DFT results

compound & space group & case & method & remark & defect formation enthalpy ΔHf [eV] \\
\hline
BiS4Sr3 & I4/mmm & neutral sulfur monovacancy (next to 1 Bi and 5 Sr), 32-atom cell, from the pure elements & WC & doubtful: it includes the strain energy of another functional's geometry & 3.1 \\
Sc5Ga2Sn & Fmmm & neutral Sc-on-Ga antisite, 32-atom cell, from the pure elements & HSE & doubtful: it includes the strain energy of another functional's geometry & 3.4 \\
C3MoNbTa4 & P3m1 & neutral molybdenum monovacancy, 36-atom cell, from the pure elements & OFR2 & doubtful: it includes the strain energy of another functional's geometry & 3.8 \\
PbS3Sn2 & P-1 & neutral tin monovacancy (site 1 of 2), 36-atom cell, from the pure elements & vdW-DF-C09 & doubtful: it includes the strain energy of another functional's geometry & 2.6 \\
V2Ru3Ir3 & P-6m2 & neutral Ru vacancy, 24-atom cell, from the pure elements & HSE & doubtful: it includes the strain energy of another functional's geometry & 2.5 \\
MgNi4Sc & F-43m & neutral magnesium-on-nickel antisite, 24-atom cell, from the pure elements & SevenNet-0 (machine-learned potential) & - & 0.9 \\
Al6CoNi3Ru2 & P4mm & neutral aluminum-on-nickel antisite (next to 8 Al, 5 Ni and 1 Ru), 48-atom cell, from the pure elements & SevenNet-0 (machine-learned potential) & - & 1.2 \\
KBe4As3 & P4/mmm & neutral As vacancy (8-fold site), 32-atom cell, from the pure elements & PET-OMat-S (machine-learned potential) & - & 2.7 \\
Ag2CuSnTe4 & I-42m & neutral hydrogen interstitial, 32-atom cell, from the pure elements & SevenNet-l3i5 (machine-learned potential) & - & 0.4 \\
MgPt3 & Pm-3m & neutral platinum-on-magnesium antisite, 32-atom cell, Pt-rich & PET-OMat-S (machine-learned potential) & - & -0.2 \\
Ge2PV6 & P31m & neutral vanadium monovacancy (13-fold site), 27-atom cell, from the pure elements & GGA-PBEsol & - & 2.4 \\
HfRh6Si4 & P-6m2 & neutral silicon monovacancy (9-fold site), 33-atom cell, from the pure elements & optB86b-vdW & doubtful: it includes the strain energy of another functional's geometry & 3.7 \\
CaSe5Sn4 & Immm & neutral selenium monovacancy (site 1 of 3), 30-atom cell, from the pure elements & GGA-PBEsol & - & 2.7 \\
TiPt & P4/mmm & neutral Pt vacancy, 32-atom cell, Ti-rich & HSE & doubtful: it includes the strain energy of another functional's geometry & 1.6 \\
O3SrTc & Imma & neutral hydrogen interstitial, 30-atom cell, from the pure elements & MACE-MPA-0 (machine-learned potential) & - & 0.9 \\
Cu6LaNi6 & C2/m & neutral copper monovacancy (site 3 of 3), 26-atom cell, from the pure elements & r²SCAN & - & 1.1 \\
Ru3ScSn2 & P-3m1 & neutral ruthenium monovacancy (next to 6 Ru, 1 Sc and 7 Sn), 36-atom cell, from the pure elements & HSE & doubtful: it includes the strain energy of another functional's geometry & 1.4 \\
F6RaSr2 & I4/mmm & neutral hydrogen interstitial, 36-atom cell, from the pure elements & r²SCAN & - & 2.3 \\
Cr2GaKO8 & C2/m & neutral oxygen monovacancy (site 1 of 3), 36-atom cell, from the pure elements & r²SCAN & doubtful & 3.7 \\
NiAl2O4 & Imma & neutral Al vacancy (6-fold site), 28-atom cell, from the pure elements & GGA-PBEsol & doubtful: two programs disagree under PBEsol & 8.0 \\
CaCuO2 & Cmcm & neutral Cu vacancy, 32-atom cell, from the pure elements & DFT-LDA & doubtful: it includes the strain energy of another functional's geometry & 1.3 \\
Al4CaIrSi2 & P4/mmm & neutral silicon-on-aluminum antisite, 32-atom cell, from the pure elements & OFR2 & doubtful: it includes the strain energy of another functional's geometry & 0.7 \\
phosphorus(V) bromide & Pbcm & neutral oxygen interstitial, 48-atom cell, Br-rich & HSE & doubtful: it includes the strain energy of another functional's geometry & 1.4 \\
Nb4AlB & P4/mcc & neutral N interstitial, 24-atom cell, from the pure elements & HSE & doubtful: it includes the strain energy of another functional's geometry & -0.9 \\